harmonic transition-state theory on RPBE//rev-vdW-DF2 predicts that the loss of one I atom from adsorbed CH₃I to the Mo(321) surface, leaving CH₃* and I* has a log10 k_fwd (s⁻¹) at 200 °C of 10.1, a log10 k_fwd (s⁻¹) at 300 °C of 10.6, a log10 k_fwd (s⁻¹) at 400 °C of 10.9, a common logarithm of the rate constant of the back reaction in s⁻¹ per site, at 300 °C and unit coverages of -8.8 and a log10 of the reaction probability per gas-surface collision at 300 °C of -0.1.

harmonic transition-state theory on RPBE//rev-vdW-DF2 predicts that the reaction RuCp2* → Ru(Cp)* + (Cp)* on Ru(0001) precovered with 1.3 (Cp) per nm² (in-plane cell area 1.59 nm²) (remark: DFT didn't follow the whole path; may be too fast, as any rise to the separated fragments isn't counted; the reactant is unbound in this method, so this means little) has a log10 k_fwd (s⁻¹) at 200 °C of -8.9, a log10 k_fwd (s⁻¹) at 300 °C of -5.2 and a log10 k_fwd (s⁻¹) at 400 °C of -2.5.